Simulation summary

Calculations on C4I2F6Te (space group C2/c) with r2SCAN+D3(BJ) yield a conduction-band effective mass of 2.55 m_0.
Calculations on AuCuBi2O2S2 (space group P-4m2) with HSE06+D3(BJ) yield a conduction-band effective mass of 0.30 m_0.
Calculations on Mg₄Zn₄S₇Se (space group P3m1) with LDA yield a conduction-band effective mass of 0.18 m_0.
Calculations on InGa3PAs2Sb (space group P1) with r²SCAN yield a conduction-band effective mass of 0.05 m_0.
Calculations on La₄PdO₇ (space group C2/m) with PBEsol yield a conduction-band effective mass of 0.47 m_0.
Calculations on C4Br4S3 (space group P-1) (at 3 GPa) with HSE06+D3 yield a conduction-band effective mass of 1.19 m_0.
With r²SCAN, we obtain for Lu₂AlNbO₇ (space group Cm) (remark: doubtful) a conduction-band effective mass of 2.74 m_0.
Calculations on tetragonal urea (CH₄N₂O) (pressurized to 3 GPa) with MGGAC yield a conduction-band effective mass of 0.74 m_0.